{"compound": "amorphous InGaZnO4", "system": "O atom (bonded to 1 Ga and 2 Zn; 3.07 Å from the defect) at an O vacancy (charge 0; the missing O was bonded to 3 In and 1 Zn; nearest metals In at 1.7 Å, Zn at 1.7 Å, In at 2.3 Å, In at 2.6 Å and Ga at 3.6 Å)", "method": "LAK on r2SCAN geometries", "remark": "such values missed their lab check; a learned potential made the glass", "nuclear quadrupole coupling constant C_Q of ¹⁷O [MHz]": 4.90}